DFT results

Pt<sub>3</sub>Ni<sub>3</sub>Nb<sub>2</sub> in No. 155 | DFT-r2SCAN | nearest neighbours (Ni–Pt): 2.45 Å | nearest neighbours (Nb–Ni): 2.66 Å
TlRb<sub>2</sub>As in No. 11 | r2SCAN+rVV10 | field gradient Vzz (Tl): 68.5 ×10²¹ V/m² | field gradient's asymmetry (Tl): 0.28 | field gradient Vzz (As): 4.20 ×10²¹ V/m² | field gradient's asymmetry (As): 0.31 | quadrupole coupling size (As): 31.6 MHz | highest NQR line (As): 16.1 MHz
Sn<sub>3</sub>ZnSr<sub>2</sub> in No. 8 | DFT-r2SCAN | mean interband ε2 from 800 to 2500 nm: 18
Hg<sub>4</sub>BiS<sub>2</sub>Cl<sub>5</sub> in No. 4 | r2SCAN+rVV10 | gap slope with pressure: -5.4 meV/GPa | calculated gap slope with log volume: 0.13 eV | hydrostatic bulk modulus: 23.9 GPa
VFe<sub>2</sub>KCl<sub>8</sub> in No. 2 | r2SCAN+U+rVV10 | electron mass (at 13° from a): 12 m_e | electron mass (at 13° from the normal to the ac plane): 36 m_e
InBa<sub>2</sub>AsO in No. 11 | r2SCAN+rVV10 shifted to the HSE06 gap | refractive index at 589 nm (at 6° from c): 2.75 | refractive index at 589 nm (nearly perpendicular to the bc plane): 3.26 | refractive index at 589 nm (along b): 3.60
Ni<sub>4</sub>Ce<sub>2</sub>GeSi<sub>3</sub> in No. 115 | DFT-r2SCAN | calculated band gap: 0.00 eV
AuPd<sub>6</sub>Sb in No. 123 | DFT-r2SCAN | calculated band gap: 0.00 eV
LaAgZn in Imm2 | DFT-r2SCAN | elastic constant (C11): 113 GPa | elastic constant (C12): 41.0 GPa | elastic constant (C13): 53.9 GPa | elastic constant (C22): 72.6 GPa | elastic constant (C23): 49.5 GPa | elastic constant (C33): 79.4 GPa
CuSrF<sub>6</sub> in No. 2 | DFT-r2SCAN | calculated least direct gap: 0.43 eV
AgBa<sub>2</sub>NaO<sub>4</sub> in No. 123 | r2SCAN shifted to the HSE06 gap | calculated onset above band gap: 0.71 eV | onset of direct absorption at 10 per μm: 3.59 eV | direct absorption at 589 nm: 0.00 per μm | efficiency of an ideal solar cell 0.5 μm thick by direct absorption: 3.7 %
V<sub>4</sub>Mn<sub>2</sub>MgO<sub>12</sub> in No. 5 | r2SCAN+U | elastic constant (C46): -6.0 GPa
PuNi3-type Ir<sub>3</sub>Nd | DFT-r2SCAN (remark: metallic, and in good metals electrons carry most of the heat) | bulk over shear modulus: 3.51 | longitudinal sound speed: 4.21 km/s | transverse sound speed: 1.91 km/s | mean sound speed: 2.16 km/s | Debye temperature: 244 K | minimum lattice thermal conductivity: 0.65 W/(m K)
AgPt<sub>2</sub>Mg<sub>3</sub> in No. 65 | DFT-r2SCAN | mean Bader basin volume (Mg): 5.4 Å³ | mean Bader basin volume (Pt): 28.9 Å³ | mean Bader basin volume (Ag): 23.6 Å³
Dy4B4O11F2 in C2/c | r2SCAN shifted to the HSE06 gap | refractive index at 589 nm (perpendicular to the bc plane): 1.82 | refractive index at 589 nm (along b): 1.83 | refractive index at 589 nm (along c): 1.85
Ga<sub>3</sub>Zn<sub>3</sub>Hf in No. 166 | DFT-r2SCAN (remark: metallic, and in good metals electrons carry most of the heat) | electronic thermal conductivity by Wiedemann Franz at 300 K: 35 W/(m K) | bulk over shear modulus: 1.71 | longitudinal sound speed: 4.48 km/s | transverse sound speed: 2.57 km/s | mean sound speed: 2.85 km/s | Debye temperature: 326 K | minimum lattice thermal conductivity: 0.79 W/(m K)
Zn<sub>2</sub>Pd<sub>4</sub>La<sub>3</sub> in No. 12 | DFT-r2SCAN | interband ε2 (3 eV): 13 | interband ε2 (5 eV): 6.0
Ba3Al2Sn3 in Cmcm | DFT-HSE06 | calculated band gap with spin-orbit coupling: 0.00 eV
Pd<sub>4</sub>VZr<sub>2</sub>As<sub>4</sub> in No. 6 | DFT-r2SCAN | net magnetic moment: 0.00 μB/atom
Sr3CaY3Te8 in R-3m | r2SCAN+rVV10 | interband ε2 (0.5 eV): 0.16 | interband ε2 (0.75 eV): 0.09 | interband ε2 (1 eV): 1.2 | interband ε2 (1.25 eV): 0.32 | interband ε2 (1.5 eV): 0.10 | interband ε2 (2 eV): 0.40
Eu2O2Te in I4/mmm | DFT-HSE06 | calculated band gap: 0.00 eV
Np<sub>2</sub>PaS<sub>3</sub> in No. 12 | DFT-HSE06 | calculated band gap: 0.00 eV
CoZnF<sub>4</sub> in No. 15 | r2SCAN+U | formation energy: -2.42 eV/atom
TaInBaO<sub>5</sub> in No. 15 | DFT-r2SCAN | field gradient Vzz (Ba): 18.1 ×10²¹ V/m² | field gradient's asymmetry (Ba): 0.40 | quadrupole coupling size (Ba): 103 MHz | highest NQR line (Ba): 53.1 MHz | field gradient Vzz (In): 3.92 ×10²¹ V/m² | field gradient's asymmetry (In): 0.51